| formula | space group | system | method | result |
|---|---|---|---|---|
| ilmenite-type zinc metasilicate | - | +1.5% uniaxial strain along [1-100], other dimensions held | rigid-ion Morse (force field) | energy relative to the unstrained cell 2.264 meV/atom; uniaxial stress, positive in tension 5.127 GPa |
| ordered Mg0.25Cd0.25Zn0.5O | R3m | -1.5% biaxial strain in the (0001) plane | SevenNet-0 (machine-learned potential) | energy relative to the unstrained cell 3.571 meV/atom; mean in-plane stress, positive in tension -2.869 GPa |
| rubidium auride | Pm-3m | -3% biaxial strain in the (001) plane | PBEsol | energy relative to the unstrained cell 4.288 meV/atom; mean in-plane stress, positive in tension -0.689 GPa |
| WMoS3Se | - | sheet, -0.8% uniaxial strain in its plane, at right angles to a shortest lattice vector | GFN1-xTB (tight binding) | energy relative to the unstrained cell 0.586 meV/atom; uniaxial stress, positive in tension -0.776 N/m |
| La5YO9 | P3m1 | +2.25% shear strain between [0001] and [1-100] | SevenNet-0 (machine-learned potential) | energy relative to the unstrained cell 1.256 meV/atom; shear stress 1.111 GPa |
| Sr3MgPtO6 | R-3c | +1.6% uniaxial strain along [1-100], other dimensions held | LDA | energy relative to the unstrained cell 1.941 meV/atom; uniaxial stress, positive in tension 3.345 GPa |
| MgSnO2 | Imma | -3.6% uniaxial strain along [010], other dimensions held | r²SCAN+D3(BJ) | energy relative to the unstrained cell 16.75 meV/atom; uniaxial stress, positive in tension -9.372 GPa |
| K2TaSbO6 | P4/mmm | +2% uniaxial strain along [110] | r2SCAN | energy relative to the unstrained cell 4.448 meV/atom; uniaxial stress, positive in tension 5.881 GPa |
| Pb7SnS4Se4 | Cmmm | -1.5% biaxial strain in the (100) plane, other dimensions held | PBE | energy relative to the unstrained cell 4.864 meV/atom; mean in-plane stress, positive in tension -1.878 GPa |
| 4H-elemental silver | - | +2.4% biaxial strain in the (0001) plane | GFN1-xTB (tight binding) | energy relative to the unstrained cell 7.509 meV/atom; mean in-plane stress, positive in tension 2.651 GPa |
| CaNi2O4 | I41/a | +1.2% biaxial strain in the (001) plane | MACE-MPA-0 (machine-learned potential) | energy relative to the unstrained cell 1.193 meV/atom; mean in-plane stress, positive in tension 1.363 GPa |
| zinc-blende Sn0.5Ge0.5 | - | +1.5% biaxial strain in the (001) plane | GFN1-xTB (tight binding) | energy relative to the unstrained cell 2.754 meV/atom; mean in-plane stress, positive in tension 1.016 GPa |
| ordered Ta0.5Nb0.5As | Imm2 | -0.5% biaxial strain in the (001) plane | PBEsol | energy relative to the unstrained cell 0.954 meV/atom; mean in-plane stress, positive in tension -1.737 GPa |
| PbSnNF | - | two-dimensional (2D) nanosheet, +2.4% biaxial strain in its plane | PBEsol | energy relative to the unstrained cell 5.871 meV/atom; mean in-plane stress, positive in tension 1.203 N/m |
| Mo6Al7 | R-3m | +1.6% uniaxial strain along [11-20] | EAM (force field) | energy relative to the unstrained cell 2.452 meV/atom; uniaxial stress, positive in tension 3.009 GPa |
| Co4Al3Fe | P4/mmm | +3% biaxial strain in the (100) plane | EAM (force field) | energy relative to the unstrained cell 7.585 meV/atom; mean in-plane stress, positive in tension 3.081 GPa |